Q: What does r2SCAN give for amorphous In-Ga-Zn oxide (In:Ga:Zn = 1:4:1) (remark: a learned potential made the glass)?
A: The mean coordination number of O is 3.23.

Task: estimate the r2SCAN result for amorphous In-Ga-Zn oxide (In:Ga:Zn = 1:1:2) (remark: a learned potential made the glass).
Answer: mean coordination number of O 3.57